DFT results

rev-vdW-DF2 run on Nb2Pt2Ag5Pd3 (Cm) (remark: doubtful: it includes the strain energy of another functional's geometry) finished: alloy formation enthalpy from the Cmmm parent compounds NbPtPd₄ and NbPtAg₄ = -23.25 meV per atom